Simulation summary

[strained cells' levels (r2SCAN, without spin-orbit coupling)] NaCl-type CdS, temperature: 600, bands: hse06, carriers: holes, doping: 21: holes' deformation potential = 2.6 eV
[strained cells' levels (r2SCAN, without spin-orbit coupling)] orthorhombic K₂Pd₃Se₄ in Fddd: holes' deformation potential = 1.2 eV
[strained cells' levels (r2SCAN, without spin-orbit coupling)] monoclinic Ge₂TeS₂ in Cc, temperature: 600, bands: hse06, carriers: holes, doping: 19: holes' deformation potential = 1.9 eV
[strained cells' levels (r2SCAN, without spin-orbit coupling)] Mg2HgCdS4 in I-42m: holes' deformation potential = 0.9 eV
[strained cells' levels (r2SCAN, without spin-orbit coupling)] pyrite-type MgSe₂, temperature: 600, bands: hse06, carriers: holes, doping: 19: holes' deformation potential = 1.4 eV
[strained cells' levels (r2SCAN, without spin-orbit coupling)] monoclinic TiSn₉O₂₀ in C2/m: holes' deformation potential = 1.5 eV
[strained cells' levels (r2SCAN, without spin-orbit coupling)] defect chalcopyrite CdGa₂Se₄: holes' deformation potential = 1.6 eV
[strained cells' levels (r2SCAN, without spin-orbit coupling)] chalcopyrite ZnSiP₂ in I4̄2d: holes' deformation potential = 1.7 eV
[strained cells' levels (r2SCAN, without spin-orbit coupling)] Mg2ZnS3 in Cc: holes' deformation potential = 1.9 eV
[strained cells' levels (r2SCAN, without spin-orbit coupling)] ScIn3S6 in R3: holes' deformation potential = 0.9 eV
[strained cells' levels (r2SCAN, without spin-orbit coupling)] orthorhombic BiInS₃ in Pnma, temperature: 600, bands: hse06, carriers: holes, doping: 19: holes' deformation potential = 1.1 eV
[strained cells' levels (r2SCAN, without spin-orbit coupling)] monoclinic GeSi₂Te₆ in C2/c: holes' deformation potential = 2.4 eV
[strained cells' levels (r2SCAN, without spin-orbit coupling)] orthorhombic Tl₂TiO₃ in Pnma: holes' deformation potential = 1.0 eV
[strained cells' levels (r2SCAN, without spin-orbit coupling)] monoclinic Ba₃P₁₄ in P2₁/c: holes' deformation potential = 0.4 eV
[strained cells' levels (r2SCAN, without spin-orbit coupling)] orthorhombic ZnAlON in Pmc2₁: holes' deformation potential = 3.2 eV
[strained cells' levels (r2SCAN, without spin-orbit coupling)] rhombohedral Sr₄PdO₆ in R3̄c: holes' deformation potential = 1.1 eV
[strained cells' levels (r2SCAN, without spin-orbit coupling)] rhombohedral Zn₃In₂Se₆ in R3: holes' deformation potential = 1.7 eV
[strained cells' levels (r2SCAN, without spin-orbit coupling)] tetragonal Zn₂TeS in I4̄2d, temperature: 600, bands: hse06, carriers: holes, doping: 19: holes' deformation potential = 1.9 eV
[strained cells' levels (r2SCAN, without spin-orbit coupling)] rhombohedral ZnAlSbTe in R3m: holes' deformation potential = 2.9 eV
[strained cells' levels (r2SCAN, without spin-orbit coupling)] orthorhombic Sr₂Ge in Pnma: holes' deformation potential = 2.9 eV
[strained cells' levels (r2SCAN, without spin-orbit coupling)] Cu2InGaTe4 in I-4, temperature: 600, bands: hse06, carriers: holes, doping: 19: holes' deformation potential = 2.3 eV
[strained cells' levels (r2SCAN, without spin-orbit coupling)] orthorhombic Cd₄Te₃Se in Pmm2: holes' deformation potential = 2.0 eV
[strained cells' levels (r2SCAN, without spin-orbit coupling)] orthorhombic CaCd₂S₃ in Imm2: holes' deformation potential = 1.6 eV
[strained cells' levels (r2SCAN, without spin-orbit coupling)] orthorhombic Li₂MgSiS₄ in Pmn2₁: holes' deformation potential = 3.0 eV
[strained cells' levels (r2SCAN, without spin-orbit coupling)] orthorhombic Sr₃ThSe₇ in Imm2: holes' deformation potential = 1.1 eV
[strained cells' levels (r2SCAN, without spin-orbit coupling)] orthorhombic Ba₃TaAs₃O in Pnma: holes' deformation potential = 2.2 eV
[strained cells' levels (r2SCAN, without spin-orbit coupling)] orthorhombic Sc₂TeSe₂ in Immm: holes' deformation potential = 2.6 eV
[strained cells' levels (r2SCAN, without spin-orbit coupling)] KSnSb in P63mc: holes' deformation potential = 2.0 eV
[strained cells' levels (r2SCAN, without spin-orbit coupling)] orthorhombic Ca₃SnF₂ in Cmcm: holes' deformation potential = 2.6 eV
[strained cells' levels (r2SCAN, without spin-orbit coupling)] rhombohedral Ba₂SbBr in R3̄m: holes' deformation potential = 1.6 eV
[strained cells' levels (r2SCAN, without spin-orbit coupling)] monoclinic AgInTeSe in Cc: holes' deformation potential = 2.7 eV
[strained cells' levels (r2SCAN, without spin-orbit coupling)] rhombohedral Bi2Te3 in R-3m: holes' deformation potential = 4.0 eV